Simulation summary

Within r2SCAN meta-GGA, Sc3GaN (Pm-3m, #221) is found to have a plasma energy of 3.10 eV, a vF,rms of 3.75 ×10⁵ m/s and a bulk resistivity × electron mean free path of 19.3 ×10⁻¹⁶ Ω m². Within r2SCAN meta-GGA, VMoB4 (Immm, #71) is found to have a plasma energy of 5.55 eV, a vF,rms of 4.87 ×10⁵ m/s, a bulk resistivity × electron mean free path of 8.37 ×10⁻¹⁶ Ω m², a smallest intraband plasma frequency of 5.32 eV, a largest intraband plasma frequency of 5.72 eV and a ρ × λ (best axis) of 7.45 ×10⁻¹⁶ Ω m². YMgIn (P63/mmc, #194) was studied in r2SCAN meta-GGA, where its plasma energy equals 3.04 eV, its vF,rms equals 3.93 ×10⁵ m/s, its bulk resistivity × electron mean free path equals 26.2 ×10⁻¹⁶ Ω m², its smallest intraband plasma frequency equals 2.27 eV, its largest intraband plasma frequency equals 3.36 eV and its ρ × λ (best axis) equals 22.8 ×10⁻¹⁶ Ω m². Ni3Pd3S8 (R-3m, #166) was studied in r2SCAN meta-GGA, where its plasma energy equals 2.71 eV, its vF,rms equals 3.26 ×10⁵ m/s, its bulk resistivity × electron mean free path equals 23.7 ×10⁻¹⁶ Ω m², its smallest intraband plasma frequency equals 2.65 eV, its largest intraband plasma frequency equals 2.83 eV and its ρ × λ (best axis) equals 22.5 ×10⁻¹⁶ Ω m². Ni7Pt5 (P1) was studied in r2SCAN meta-GGA, where its plasma energy equals 4.50 eV, its vF,rms equals 3.61 ×10⁵ m/s, its bulk resistivity × electron mean free path equals 11.1 ×10⁻¹⁶ Ω m², its smallest intraband plasma frequency equals 4.25 eV, its largest intraband plasma frequency equals 4.87 eV and its ρ × λ (best axis) equals 9.34 ×10⁻¹⁶ Ω m². Within r2SCAN meta-GGA, ScIrBi (F-43m, #216) is found to have a plasma energy of 4.42 eV, a vF,rms of 4.57 ×10⁵ m/s and a bulk resistivity × electron mean free path of 12.0 ×10⁻¹⁶ Ω m². Sr6Ca12Mg (R-3, #148) was studied in r2SCAN meta-GGA, where its plasma energy equals 2.31 eV, its vF,rms equals 2.72 ×10⁵ m/s, its bulk resistivity × electron mean free path equals 27.1 ×10⁻¹⁶ Ω m², its smallest intraband plasma frequency equals 2.29 eV, its largest intraband plasma frequency equals 2.32 eV and its ρ × λ (best axis) equals 26.4 ×10⁻¹⁶ Ω m². Zr6CuIn2 (P-62m, #189) was studied in r2SCAN meta-GGA, where its plasma energy equals 3.64 eV, its vF,rms equals 3.35 ×10⁵ m/s, its bulk resistivity × electron mean free path equals 13.3 ×10⁻¹⁶ Ω m², its smallest intraband plasma frequency equals 1.91 eV, its largest intraband plasma frequency equals 5.69 eV and its ρ × λ (best axis) equals 5.92 ×10⁻¹⁶ Ω m².